HfGeO4 (I41/a) / DFT-r2SCAN / density 8.44 g/cm³ / energy above competing phases -18 meV/atom / cohesive energy 6.43 eV/atom
As7 Ga8 Sb1 (F-43m, No. 216) / r²SCAN+rVV10 / magnetic moment 0.00 μB per atom
Al1 F1 H4 K2 (P4/mmm, No. 123) / DFT-r2SCAN / volume 15.9 Å³ per atom
I6 Mg1 Mn2 (P-31m, No. 162) / r²SCAN+U+rVV10 / volume 34.0 Å³ per atom
B1 Li1 Si1 (F-43m, No. 216) / DFT-r2SCAN / formation energy -0.18 eV per atom
Co8 Cu1 (I4/mmm, No. 139) / DFT-r2SCAN / largest atomic moment 1.95 μB / magnetisation 1.75 T / size of the spin polarisation at Fermi level 60 % / lead of parallel spins over the best other order 225 meV per magnetic atom
P2 Rb2 Si1 (Ibam, No. 72) / LAK / magnetic moment 0.00 μB per atom
In2 P4 Sn1 Zn1 (I-42m, No. 121) / DFT-r2SCAN / density 4.62 g/cm³ / energy above competing phases 8 meV/atom / cohesive energy 3.20 eV/atom
As1 Cd1 P1(010) surface (I2₁2₁2₁, No. 24) / DFT-r2SCAN / surface energy 0.60 J/m²
Cl3 K7 O2 (I4/mmm, No. 139) / r²SCAN+rVV10 / magnetic moment 0.00 μB per atom
Ag2 Cd1 S1 Se3 Si1(11-2) surface (Cm, No. 8) / DFT-r2SCAN / surface energy 0.36 J/m²
As2 B1 Ti6 (P-62m, No. 189) / DFT-r2SCAN / shear modulus 105 GPa / Young's modulus 257 GPa